First-principles data

Ta2Nb3N5 (space group C2/m) was studied in r²SCAN, where its minimum distance from N to its nearest neighbors equals 2.078 Å and its longest N bond length in the first coordination shell equals 2.342 Å.
Within GGA-PBE, YSc3Al2N6 (space group C2) is found to have a minimum distance from N to its nearest neighbors of 2.047 Å and a longest N bond length in the first coordination shell of 2.342 Å.
Within rev-vdW-DF2, AlP2N3 (space group C2/m) is found to have a minimum distance from N to its nearest neighbors of 1.659 Å and a longest N bond length in the first coordination shell of 1.889 Å.
Within GGA-PBE, ZrSi5N8 (space group Pm) is found to have a minimum distance from N to its nearest neighbors of 1.693 Å and a longest N bond length in the first coordination shell of 1.830 Å.
Within GGA-PBEsol, In2Ga3Al3N8 (space group Pm) is found to have a minimum distance from N to its nearest neighbors of 1.867 Å and a longest N bond length in the first coordination shell of 2.179 Å.
Within DFT-LDA, Ge3Si3N8 (space group C2) is found to have a minimum distance from N to its nearest neighbors of 1.721 Å and a longest N bond length in the first coordination shell of 1.851 Å.
Within r²SCAN, HfZr2Ti3N6 (space group C2/m) is found to have a minimum distance from N to its nearest neighbors of 2.181 Å and a longest N bond length in the first coordination shell of 2.236 Å.
Within GGA-PBE, Ga2AlN3 (space group Cm) is found to have a minimum distance from N to its nearest neighbors of 1.911 Å and a longest N bond length in the first coordination shell of 1.987 Å.
Within GGA-PBEsol, HfGe4SiN8 (space group C2/m) is found to have a minimum distance from N to its nearest neighbors of 1.864 Å and a longest N bond length in the first coordination shell of 2.115 Å.
Within GGA-PBE, Zn2HfSnN4 (space group Pc) is found to have a minimum distance from N to its nearest neighbors of 2.057 Å and a longest N bond length in the first coordination shell of 2.105 Å.
InGaN2 (space group Cm) was studied in GGA-PBEsol, where its minimum distance from N to its nearest neighbors equals 1.917 Å and its longest N bond length in the first coordination shell equals 2.175 Å.
InGa3Al2N6 (space group Cm) was studied in GGA-PBE, where its minimum distance from N to its nearest neighbors equals 1.869 Å and its longest N bond length in the first coordination shell equals 2.176 Å.
Within GGA-PBE, Sc2InAlN4 (space group P2/m) is found to have a minimum distance from N to its nearest neighbors of 2.144 Å and a longest N bond length in the first coordination shell of 2.318 Å.
HfTi5C3N3 (space group Cm) was studied in r²SCAN, where its minimum distance from N to its nearest neighbors equals 2.112 Å and its longest N bond length in the first coordination shell equals 2.231 Å.
Ga3AlB2N6 (space group Cm) was studied in r2SCAN+D3(BJ), where its minimum distance from N to its nearest neighbors equals 1.384 Å.
Within GGA-PBEsol, SnGe5N8 (space group Pm) is found to have a minimum distance from N to its nearest neighbors of 1.804 Å and a longest N bond length in the first coordination shell of 2.031 Å.